When La(iPrCp)3 adsorbed on α-cristobalite SiO2(101) with 4.9 single silanols per nm² (coverage 0.61 per nm², intact) is calculated with r2SCAN+rVV10, the largest change in La-C bond length on adsorption is 0.074 Å and the largest change in C-C bond length on adsorption is 0.013 Å.